Formula	Space group	System	Theory	Remark	Result	experiment
AlZrCN	P4/mmm	-	PET-OMAD-S (machine-learned potential)	without LO-TO splitting	highest-frequency Γ mode without LO–TO splitting 587 cm⁻¹	-
ordered Sn0.2Si0.8C	R3m, rhombohedral	uniaxial strain ε = +1.5% along [11-20]	GFN1-xTB (tight binding)	-	theoretical band gap 1.8 eV	-
zirconium diselenide	-	two-dimensional (2D) nanosheet	DFT (PBEsol)	-	electron affinity 5.2 eV	-
InGaAlAs3	P3m1	on the lattice of InGaAlP3	HSE03	-	theoretical direct band gap 1.385 eV	-
SrTiGeO5	P21/c	+2.4% biaxial strain in the (001) plane	DFT (PBEsol)	-	elastic strain energy 9.446 meV atom⁻¹; avg. in-plane stress (+ = tension) 4.799 GPa	-
GaN2Sb	P3m1, trigonal	-	DFT (PBE)	-	mass density 5.358 g/cm^3; nearest-neighbor distance averaged over all atoms 2.033 Å; a-axis length 3.264 Å; cell parameter along the c axis 7.372 Å; mean bond length between the Sb site and its 4 nearest neighbours 2.441 Å	-
ordered K1.5Na0.5TeO3	P-3, trigonal	-	DFT (PBE)	-	conduction-band effective mass 1.20 m_e	-
bcc Fe	Im-3m	+2.4% uniaxial strain along [001]	DFT (PBEsol)	doubtful	uniaxial stress σ (positive in tension) 4.808 GPa	-
palladium nickel manganese nitride Pd3Ni3Mn2N2	P4mm, tetragonal	-	r2SCAN meta-GGA	-	magnetization M 1.0 Bohr magnetons per atom	-
cadmium mercury zinc telluride CdHgZnTe3	P3m1, trigonal	-	PET-OMAD-S (machine-learned potential)	without LO-TO splitting	highest-frequency Γ mode without LO–TO splitting 179 cm⁻¹	-
rubidium auride	Pm-3m, cubic	-	DFT (PBE)	-	εs 10	-
wurtzite MgTe	P63mc	-	PBE0@PBE	-	theoretical direct band gap 3.821 eV	band gap = 3.49 eV (β, wurtzite, direct)
scandium aluminum gallium nitride ScAlGaN3	C2/c, monoclinic	-	PET-MAD-S 1.6 (machine-learned potential)	-	E_form -1.2 eV/atom	-
niobium arsenide Nb3As	Pm-3n, cubic	under +1.12% shear between [001] and [110]	DFT (PBEsol)	-	nearest-neighbor distance averaged over all atoms 2.614 Å; minimum distance from As to its nearest neighbors 2.833 Å; longest As bond length in the first coordination shell 2.849 Å	-
zirconium molybdenum nitride ZrMoN2	P-3m1, trigonal	P-3m1 ordering, 8% unlike pairs	MS2	doubtful: it includes the strain energy of another functional's geometry	configurational energy (P3m1 ordering taken as zero) 15.39 meV atom⁻¹	-
CdMg4O5	I-4m2	-	PET-OMat-S (machine-learned potential)	without LO-TO splitting	highest-frequency Γ mode without LO–TO splitting 626 cm⁻¹	-
ordered Mg0.4Cd0.2Hg0.4Te	I-4m2, tetragonal	+1.5% biaxial strain parallel to (110)	DFT-LDA	-	hole effective mass (harmonic mean over directions) 0.131 m_e; elastic strain energy 1.704 meV atom⁻¹; avg. in-plane stress (+ = tension) 0.559 GPa	-
C49 zirconium disilicide	-	-	revPBE	-	electronic DOS in a window of about ±0.2 eV centered on the Fermi energy 0.219 states/eV per atom	-
AgAsClIn	P3m1, trigonal	-1% biaxial strain parallel to (0001)	DFT (PBEsol)	without LO-TO splitting	highest-frequency Γ mode without LO–TO splitting 239 cm⁻¹	-
AsBrInTl	Fmmm, orthorhombic	+1% biaxial strain parallel to (100)	DFT (PBEsol)	-	density of states at the Fermi energy 0.197 states/eV per atom; elastic strain energy 0.288 meV atom⁻¹; avg. in-plane stress (+ = tension) 0.365 GPa	-
intermetallic PtPb4	P4/nbm, tetragonal	-2.25% biaxial strain parallel to (100)	SCAN	-	electronic DOS in a window of about ±0.2 eV centered on the Fermi energy 0.434 states/eV per atom	-
intermetallic CoFeNi6	Cmmm, orthorhombic	-	SevenNet-0 (machine-learned potential)	-	E_form 0.0 eV/atom	-
TaNb4N5	P-6m2	-	PW91	-	electronic DOS in a window of about ±0.2 eV centered on the Fermi energy 0.105 states/eV per atom	-
germanium difluoride	P4_2/mnm, tetragonal	-	rev-vdW-DF2	-	ΔE (vs. Pnma phase) 126.1 meV atom⁻¹	-
rubidium lead copper bromide Rb2PbCuBr6	Fm-3m, cubic	-	PET-OMat-S (machine-learned potential)	-	E_form -1.2 eV/atom	-
Cu4InAu3Sn4	P4mm	-0.8% biaxial strain in the (001) plane	DFT (PBE)	-	strain along the (001) plane normal 0.720 %	-
Ga2InPAs2	I-4m2	-	PET-OMat-S (machine-learned potential)	-	min. optical phonon freq. at Γ (imag. as negative) 56.14 cm⁻¹	-
AlAsAuI	R3m, rhombohedral	-	SevenNet-0 (machine-learned potential)	without LO-TO splitting	highest-frequency Γ mode without LO–TO splitting 303 cm⁻¹	-
Co3Ge2SiTi3	P-62c, hexagonal	-	DFT (PBEsol)	doubtful: it includes the strain energy of another functional's geometry	configurational energy (P-6 ordering taken as zero) 2.569 meV atom⁻¹	-
lanthana	Ia-3, cubic	using the Gd2O3 cell parameters	DFT (PBE)	-	nearest-neighbor distance averaged over all atoms 2.293 Å; mean bond length between the La site and its 6 nearest neighbours 2.338 Å	-
MoO4Te	Cmmm, orthorhombic	-	PET-OMat-S (machine-learned potential)	-	cell volume per atom 13 Å3/atom	-
In8P5As2Sb	R3m	-	PET-OMat-S (machine-learned potential)	-	E_form -0.2 eV/atom	-